First-principles data

Compound & Case & Theory & Remark & Shift of the electron barrier (positive if the effective work function rises) [eV] \\
\hline
platinum-electrode stack, Pt(111)/a-HfO2/Pt(111), with one oxygen vacancy & in the a-HfO2 dielectric, 3.7 Å from the terminating plane of the electrode at interface 2, first shell of 4 Hf, density per area 9.9×10¹³ cm⁻² & hybrid DFT (HSE06) & one site in one model; includes another atom's leaving its site; includes a wider rearrangement of the stack; another form of the defect shifts it differently; run without spin; only its sign was checked against measurements & -1.03 \\
a Mo vacancy in a stack of amorphous Al2O3 between Mo(110) electrodes with 6.2 more O per nm² & in the electrode's outer plane at interface 1, at a site bonded to 6 Mo + 3 O, 8.9×10¹³ per cm² & DFT (r2SCAN) & one site in one model; only its sign was checked against measurements & 0.22 \\
an O vacancy in a stack of orthorhombic Hf0.5Zr0.5O2 between TiN(111) electrodes with 5.6 more O per nm² & 1.3 Å from the electrode's outer plane at interface 2, at a site bonded to 3 Ti + 1 Zr, 6.3×10¹³ per cm² & hybrid DFT (HSE06) & one site in one model; run without spin; only its sign was checked against measurements & 0.02 \\
an O vacancy in a stack of amorphous ZrO2 between Pt(111) electrodes & 2.1 Å from the electrode's outer plane at interface 2, at a site bonded to 1 Pt + 3 Zr, 9.9×10¹³ per cm² & LAK & one site in one model; includes a wider rearrangement of the stack; run without spin; only its sign was checked against measurements & -0.15 \\
Al on Ti's site in a stack of amorphous HfO2 and amorphous SiO2 between TiN(001) electrodes with 1.7 more O per nm² & in the electrode's outer plane at interface 1 (with the amorphous HfO2), at a site bonded to 5 N + 1 O, 8.6×10¹³ per cm² & hybrid DFT (HSE06) & one site in one model; only its sign was checked against measurements & -0.05 \\
Ti vacancy in a stack of monoclinic HfO2(001) between Ti3AlC(001) electrodes & 4.1 Å inside the electrode from interface 1, at a site bonded to 4 Al + 2 C, 7.5×10¹³ per cm² & DFT (r2SCAN) & one site in one model; only its sign was checked against measurements & 0.01 \\
O vacancy in an Ru(0001)–a-SiO2–Ru(0001) sandwich containing 1.1 surplus O atoms per nm² & in the a-SiO2 dielectric, 3.8 Å from the terminating plane of the electrode at interface 2, first shell of 2 Si, density per area 10.5×10¹³ cm⁻² & LAK & one site in one model; only its sign was checked against measurements & 0.19 \\
O interstitial in a monoclinic HfO2(010) stack sandwiched between TiN(001) electrodes, with 7.5 more O atoms per nm² & depth in electrode 2.4 Å (from interface 1), sheet density 9.4×10¹³ cm⁻² & hybrid DFT (HSE06) & one site in one model; the defect moves or rebonds away from this site; includes a wider rearrangement of the stack; only its sign was checked against measurements & 0.02 \\
H on O's site in a stack of amorphous Al2O3 between TiN(001) electrodes & 1.9 Å from the electrode's outer plane at interface 1, at a site bonded to 3 Al + 1 Ti, 8.6×10¹³ per cm² & DFT-PBEsol & one site in one model; includes another atom's leaving its site; includes a wider rearrangement of the stack; another form of the defect shifts it differently; only its sign was checked against measurements & 0.15 \\
interstitial O in a stack of monoclinic HfO2(010) between W(110) electrodes with 5.6 more O per nm² & distance to the outermost electrode plane 1.5 Å, interface 1, sheet density 9.4×10¹³ cm⁻² & LAK & one site in one model; only its sign was checked against measurements & 0.03 \\
TiN(001)/m-ZrO2(010)/TiN(001) stack with 5.5 excess O nm⁻² and an interstitial Cl & distance to the outermost electrode plane 2.3 Å, interface 1, sheet density 9.2×10¹³ cm⁻² & DFT-PBEsol & one site in one model; only its sign was checked against measurements & 0.06 \\
interstitial F in a stack of monoclinic HfO2(001) sandwiched between TaC(001) electrodes & distance to the outermost electrode plane 2.3 Å, interface 1, sheet density 7.5×10¹³ cm⁻² & DFT-PBEsol & one site in one model; only its sign was checked against measurements & 0.16 \\
interstitial H in a stack of amorphous HfO2 between TaN(001) electrodes with 4.8 more O per nm² & 3.2 Å inside the electrode from interface 1, 8.0×10¹³ per cm² & LAK & one site in one model; includes a wider rearrangement of the stack; only its sign was checked against measurements & 0.03 \\
N_O substitution in the TaN(001)/amorphous Al2O3/TaN(001) sandwich & interface 1, 2.1 Å from the electrode's outermost plane, site bonded to 2 Al and 1 Ta, 8.0×10¹³ /cm² & DFT (r2SCAN) & one site in one model; only its sign was checked against measurements & 0.28 \\
interstitial F in a stack of amorphous Al2O3 between W(110) electrodes with 6.2 more O per nm² & distance to the outermost electrode plane 1.8 Å, interface 1, sheet density 8.8×10¹³ cm⁻² & hybrid DFT (HSE06) & one site in one model; only its sign was checked against measurements & 0.23 \\
interstitial H in a stack of monoclinic HfO2(010) between Mo(110) electrodes with 5.6 more O per nm² & in m-HfO2, 4.1 Å from the electrode surface plane at interface 1, areal density 9.4×10¹³ cm⁻² & LAK & one site in one model; the defect moves or rebonds away from this site; only its sign was checked against measurements & -0.03 \\
platinum-electrode stack, Pt(111)/a-Al2O3/Pt(111), with one oxygen vacancy & interface 1, 2.3 Å from the electrode's outermost plane, site bonded to 2 Al and 1 Pt, 9.9×10¹³ /cm² & LAK & one site in one model; only metastable here; run without spin; only its sign was checked against measurements & -0.24 \\